DFT results

rev-vdW-DF2 gives the band of the antisymmetric Si-H stretch of SiH2 bonded to Cl and Si (one mode per cell) at the reacting site after the step SiH2Cl2(g) → SiH2Cl* + Cl* (at two bonded surface atoms (bare Si and bare Si)) on otherwise hydrogen-covered silicon (110) face (1.3 nm² cell) (remark: the product may have lower forms) a harmonic wavenumber of 2167 cm-1.
r²SCAN+rVV10 predicts that a gain peak (mostly the C-O stretch of CO bonded to Mo; the 3rd highest in wavenumber of 4 such) in the infrared difference spectrum (after less before, reacting groups only, field normal to the surface, 20 cm-1 line width) of the step Mo(CO)6 → Mo(CO)5* + CO on hydroxylated (101) face of α-cristobalite SiO<sub>2</sub> with 4.9 OH nm⁻² present as single silanols (1.6 nm² cell) (remark: such values missed their lab check in r2SCAN+rVV10; the product may have lower forms) has a harmonic wavenumber of 2001 cm-1.